First-principles data

[hybrid DFT (HSE06)] La2MgSnC (lanthanum magnesium tin carbide) (space group P4/mmm, #123): calculated band gap = 0.0 eV
[hybrid DFT (HSE06)] Cu2SbSe3 (space group C2/m, #12): calculated band gap = 0.0 eV
[hybrid DFT (HSE06)] leningradite (PbCu3V2O8Cl2): calculated band gap = 2.8 eV
[hybrid DFT (HSE06)] NaLuCl4 (space group Pbcn): calculated band gap = 6.5 eV
[hybrid DFT (HSE06)] CeNCl (space group P4/nmm, #129): calculated band gap = 2.5 eV
[hybrid DFT (HSE06)] BaCuMgSe3 (barium copper magnesium selenide) (space group Cmcm, #63): calculated band gap = 0.0 eV
[hybrid DFT (HSE06)] CsMgInF6 (space group Imma): calculated band gap = 6.9 eV
[DFT (r2SCAN)] Ag2MnSnS4 (space group I-42m): calculated band gap = 0.8 eV; vs measured: Ag2MnSnS4 (monoclinic): band gap 2.0 eV